Computed values

1. CsRbTe [#131]: rSCAN mh* (harmonic average over directions) 1.992 m0, ΔE (vs. P4/nmm phase) 9.32 meV atom⁻¹
2. MgCd4Te2Se3 [P1]: AM05 mh* (harmonic average over directions) 0.230 m0
3. ordered IrPTe₀.₅S₀.₅ [#4]: LDA mh* (harmonic average over directions) 0.463 m0, enthalpy of mixing ΔH_mix from the P213 end members IrPTe and IrPS 92.08 meV atom⁻¹
4. B3NP2 [Imm2]: HLE17 mh* (harmonic average over directions) 0.339 m0
5. BaSnBiTaO₆ [#8]: r²SCAN+rVV10 mh* (harmonic average over directions) 1.461 m0
6. ordered KBa₀.₅Sr₀.₅Sb [#115]: LDA mh* (harmonic average over directions) 0.999 m0
7. SnPt₂S₂Se₄ [#5]: mTASK mh* (harmonic average over directions) 0.766 m0
8. Ga2AlPSb2 [I-4m2]: r²SCAN mh* (harmonic average over directions) 0.151 m0
9. ordered Ba₀.₅Sr₀.₅CuSF [#99]: PBEsol+U (remark: doubtful) mh* (harmonic average over directions) 0.845 m0
10. ordered MgSn₀.₅Ge₀.₅O₃ [#146]: PBEsol mh* (harmonic average over directions) 1.872 m0, Hill shear modulus 86.64 GPa, polycrystalline Young's modulus (Hill) 220.1 GPa, highest zone-center phonon frequency of the computed cell 648.0 cm⁻¹, enthalpy of mixing ΔH_mix from the R-3 end members MgGeO₃ and MgSnO₃ 10.86 meV atom⁻¹, Hill-averaged Poisson ratio 0.270
11. MgSb₂ [#98]: r²SCAN (remark: doubtful) mh* (harmonic average over directions) 0.234 m0
12. Rb₂LaBiTe₂S₂ [#10]: vdW-DF3-opt1 mh* (harmonic average over directions) 0.951 m0
13. Cs₂Al₂Sb₂S [#12]: PBEsol mh* (harmonic average over directions) 0.398 m0, Hill shear modulus 14.96 GPa, polycrystalline Young's modulus (Hill) 36.86 GPa, Hill-averaged Poisson ratio 0.232, longitudinal sound velocity vl (polycrystalline) 3.164 km/s
14. In2S2Se [Immm]: PBEsol (remark: doubtful) mh* (harmonic average over directions) 0.393 m0
15. Rb₅LiSOTe [#99]: PBEsol (remark: doubtful) mh* (harmonic average over directions) 1.971 m0
16. ZnSiN₂ [#160]: LDA mh* (harmonic average over directions) 0.662 m0
17. LuInNb₂O₈ [#8]: r²SCAN+D3(BJ)-ATM mh* (harmonic average over directions) 3.304 m0
18. Ag2PbSnCl6 [R3]: r²SCAN (remark: doubtful) mh* (harmonic average over directions) 1.654 m0
19. K₃Cu₂AgC₆ [#12]: r²SCAN mh* (harmonic average over directions) 1.119 m0, highest zone-center phonon frequency of the computed cell 1999 cm⁻¹, enthalpy of mixing ΔH_mix from the P4/mmm end members KCuC₂ and KAgC₂ 1.100 meV atom⁻¹
20. Na₂PH [#107]: MS2 mh* (harmonic average over directions) 0.620 m0
21. Mg2Si2GeO8 [C2]: r²SCAN mh* (harmonic average over directions) 2.842 m0
22. FrScSe2 [R-3m]: PBEsol mh* (harmonic average over directions) 0.374 m0, Hill shear modulus 25.66 GPa, polycrystalline Young's modulus (Hill) 64.07 GPa, stiffness matrix element C11 73.80 GPa, stiffness matrix element C12 21.82 GPa
23. MgGa₂SnAs₄ [#121]: optB86b-vdW (remark: doubtful: the gap is so narrow that the bands may be inverted) mh* (harmonic average over directions) 0.056 m0
24. GaPbIO₆ [#149]: TASK mh* (harmonic average over directions) 0.679 m0